ordered GaP0.5Sb0.5 (No. 115), +0.5% biaxial strain in the (001) plane; DFT-PBEsol (remark: without LO-TO splitting); highest zone-center phonon frequency: 320 cm-1
CdHgSSe (P3m1); vdW-DF-cx (remark: without LO-TO splitting); highest zone-center phonon frequency: 270 cm-1
ordered Sc0.5In0.5N (No. 141); PET-OMAD-S (machine-learned potential) (remark: without LO-TO splitting); highest zone-center phonon frequency: 512 cm-1
Ga2TeSe (R3m); PBE+D3(BJ) (remark: without LO-TO splitting); highest zone-center phonon frequency: 288 cm-1
InAlP2 (P-4m2); PET-OMAD-S+D3(BJ) (machine-learned potential) (remark: without LO-TO splitting); highest zone-center phonon frequency: 426 cm-1
HfIn2MgO6 (No. 187); MACE-MPA-0 (machine-learned potential) (remark: without LO-TO splitting); highest zone-center phonon frequency: 615 cm-1
In3PAsSb (No. 8); SevenNet-0 (machine-learned potential) (remark: without LO-TO splitting); highest zone-center phonon frequency: 276 cm-1
HfPbO3 (No. 99); DFT-PBEsol (remark: without LO-TO splitting); highest zone-center phonon frequency: 568 cm-1